{"compound": "MgIn5", "space_group": "P4/mmm", "method": "r2SCAN", "Re ε_r at 633 nm wavelength": -42, "imaginary dielectric function ε_2(633 nm)": 16}
{"compound": "BiCuOS", "space_group": "C2221", "method": "r2SCAN", "heat of formation [eV atom⁻¹]": -0.68}
{"compound": "CaMn(PO4)2", "space_group": "P-3", "method": "r2SCAN+U", "energy above hull (E_hull) [meV atom⁻¹]": 45, "volumetric mass density [g cm⁻³]": 3.53}
{"compound": "RaAl4 intermetallic", "space_group": "I4/mmm", "method": "r2SCAN", "L* value": 83, "redness (a*)": -2, "b* coordinate in CIELAB colour space": -3, "chroma C*": 3}
{"compound": "K4AuBr2Cl", "space_group": "P2/m", "method": "r2SCAN+rVV10", "conduction-band effective mass along b [mₑ]": 0.32, "effective mass m_n* for electrons 15° away from [10−1] [mₑ]": 1.1, "effective mass m_n* for electrons 15° away from [101] [mₑ]": 3.4}
{"compound": "Cu11Sb3 (copper antimonide)", "space_group": "Amm2", "method": "r2SCAN", "electronic density of states at the Fermi level N(E_F) [per eV per atom]": 0.21}
{"compound": "Bi2CuTiS5", "space_group": "Cmc21", "method": "r2SCAN+rVV10", "resistivity × MFP, worst axis [×10⁻¹⁶ Ω m²]": 123, "degree of transport spin polarisation [%]": 4}
{"compound": "CrTi3Te6 (chromium titanium telluride)", "space_group": "R-3", "method": "HSE06", "calculated VBM–CBM gap [eV]": 0.00}
{"compound": "CaPb3I2Br6", "space_group": "C2/m", "method": "r2SCAN+rVV10", "Ca–Br nearest-neighbor distance [Å]": 2.88, "Pb–Br nearest-neighbor distance [Å]": 3.03, "Pb–I nearest-neighbor distance [Å]": 3.17}
{"compound": "Rb6Au4F", "space_group": "P4/mnc", "method": "r2SCAN", "heat of formation [eV atom⁻¹]": -0.76}
{"compound": "Sn(AsO4)F", "space_group": "Pnma", "system": "119Sn Mössbauer spectroscopy", "method": "r2SCAN", "chemical isomer shift of tin relative to SnO2 or CaSnO3 [mm/s]": -0.16, "electric quadrupole splitting at the tin nucleus [mm/s]": -1.57, "tin electric field gradient (V_zz) [×10²¹ V/m²]": 18.9, "(V_xx − V_yy)/V_zz at the Sn site": 0.21}
{"compound": "CsNaOsCl6 (cesium sodium osmium chloride)", "space_group": "C2", "method": "r2SCAN+rVV10", "energy above hull (E_hull) [meV atom⁻¹]": 81, "cohesive energy [eV atom⁻¹]": 3.41, "volumetric mass density [g cm⁻³]": 3.22, "formation energy E_f calculated with spin–orbit coupling (SOC) [eV atom⁻¹]": -1.378}
{"compound": "Cs3IF2", "space_group": "Immm", "method": "r2SCAN+rVV10", "⟨q_Bader⟩(Cs) [e]": 0.86, "⟨q_Bader⟩(I) [e]": -0.81, "⟨q_Bader⟩(F) [e]": -0.89}
{"compound": "Mn3Ni2Pt3 intermetallic", "space_group": "Immm", "method": "r2SCAN", "average Bader volume per Mn atom [Å3]": 10.2, "average Bader volume per Ni atom [Å3]": 11.4, "average Bader volume per Pt atom [Å3]": 18.6}
{"compound": "Mn3Fe2O8", "space_group": "C2/m", "method": "HSE06", "calculated VBM–CBM gap [eV]": 1.01}
{"compound": "Ba2YVO6 (barium yttrium vanadium oxide)", "space_group": "Fm-3m", "method": "r2SCAN shifted to the HSE06 gap", "n(0)": 2.25, "high-frequency dielectric constant ε_∞": 5.07, "RI at 589 nm": 2.38, "Abbe number (ν_d)": 12, "optical absorption edge at 1 μm⁻¹ (direct transitions only) [eV]": 3.18, "calculated onset energy in excess of the band gap E_g [eV]": 0.34}
{"compound": "CuSeS", "space_group": "Pmn21", "method": "r2SCAN", "electronic density of states at the Fermi level N(E_F) [per eV per atom]": 0.45}
{"compound": "NpI4", "space_group": "C2/c", "method": "r2SCAN+rVV10 shifted to the HSE06 gap", "n(0)": 2.28, "high-frequency dielectric constant ε_∞": 5.21, "RI at 589 nm": 2.57, "long-wavelength refractive-index anisotropy": 0.158, "birefringence Δn at 589 nm": 0.307, "optical absorption edge at 1 μm⁻¹ (direct transitions only) [eV]": 1.58}
{"compound": "C18H18Cl2F4N2Pd", "space_group": "P-1", "method": "r2SCAN+rVV10", "ratio of bulk modulus to shear modulus": 3.27, "speed of longitudinal sound waves [km/s]": 3.16, "shear wave velocity [km/s]": 1.47, "mean sound velocity v_m [km/s]": 1.66, "Debye temperature [K]": 227, "amorphous limit of the lattice thermal conductivity [W/m-K]": 0.72}
{"compound": "Rb3AcBi2O6 (rubidium actinium bismuth oxide)", "space_group": "P-3m1", "method": "r2SCAN", "bismuth electric field gradient (V_zz) [×10²¹ V/m²]": -52.4, "(V_xx − V_yy)/V_zz at the Bi site": 0.00, "size of the Bi NMR quadrupolar coupling C_Q [MHz]": 535, "highest Bi NQR frequency [MHz]": 89.2, "actinium electric field gradient (V_zz) [×10²¹ V/m²]": -9.82, "(V_xx − V_yy)/V_zz at the Ac site": 0.00}
{"compound": "YHfRh intermetallic", "space_group": "C2/m", "method": "r2SCAN", "average Bader volume per Y atom [Å3]": 17.2, "average Bader volume per Hf atom [Å3]": 21.8, "average Bader volume per Rh atom [Å3]": 28.1}
{"compound": "La2NiRh4Ge3", "space_group": "P-4m2", "method": "r2SCAN", "resistivity × MFP, worst axis [×10⁻¹⁶ Ω m²]": 104}
{"compound": "LiOH", "space_group": "P4/nmm", "method": "HSE06", "calculated smallest direct band-gap energy E_g,dir [eV]": 6.15, "calculated band gap including spin-orbit coupling [eV]": 6.14}
{"compound": "NaTaS6 (sodium tantalum sulfide)", "space_group": "Cc", "method": "r2SCAN", "electron effective mass along [001] [mₑ]": 2.0, "conduction-band effective mass along b [mₑ]": 7.5, "effective mass of electrons normal to the (100) plane [mₑ]": 11}